First-principles data

CaAu2Cd (Fm-3m, cubic) was studied in PET-OMat-S (machine-learned potential), where its ΔEf equals -0.6 eV per atom.